| compound | symmetry | theory | shear modulus μ [GPa] | E-modulus [GPa] |
|---|---|---|---|---|
| CsCl-type LaMg | - | DFT (r2SCAN) | 21 | 52 |
| Li2SnS3 | #15 | DFT (r2SCAN) | 33 | 80 |
| BiScO4 | #65 | DFT (r2SCAN) | 79 | 205 |
| Ba2BeN2 | #139 | DFT (r2SCAN) | 16 | 45 |
| B2 ScMg | Pm-3m | DFT (r2SCAN) | 32 | 79 |
| Ni2MnGa | #139 | DFT (r2SCAN) | 69 | 183 |
| FeUO4 | #29 | r²SCAN+U | 53 | 141 |
| YFe8Ga4 | #139 | DFT (r2SCAN) | 64 | 163 |
| half-Heusler LiMgSb | - | r²SCAN+rVV10 | 10 | 28 |
| Zr4CuGa | #97 | DFT (r2SCAN) | 36 | 99 |
| MnFeGa | #62 | DFT (r2SCAN) | 70 | 177 |
| Y2TeSe | #160 | DFT (r2SCAN) | 42 | 106 |